Simulation summary

## Sc3VN4 in P2/c
MACE-MPA-0 (machine-learned potential) results
shear modulus (Hill average): 145.9 GPa
Young's modulus (Hill average): 358.4 GPa
Poisson's ratio (Hill average): 0.228
longitudinal speed of sound in a polycrystal: 9.363 km/s
transverse speed of sound in a polycrystal: 5.556 km/s
elastic Debye temperature: 833.3 K

## Hf2TiSiO8 in P2/m
GGA-PBEsol results
volume: 10.9 Å³ per atom

## RuCo2Ni2Si10 in R3m
GGA-PBEsol results
volume: 13.1 Å³ per atom

## GaN in P42/mnm
r²SCAN results
bulk modulus: 185 GPa
experiment: GaN (hexagonal, P63mc): bulk modulus 188 GPa

## Sr2MoRhO6 in R-3
CHGNet 0.3.0 (machine-learned potential) results
remark: without LO-TO splitting
highest zone-center phonon: 616 cm⁻¹

## Cu4As6N12O in I-43m, P = 6 GPa
r²SCAN results
largest spin moment on one atom: 0.552 μB

## Ti5NbIr6 in Immm
BEEF-vdW results
volume: 15.3 Å³ per atom

## InAuSb in F-43m
OFR2 results
density of states within about 0.2 eV of the Fermi level: 0.549 states/eV per atom
mean Fermi velocity: 7.939 10⁵ m/s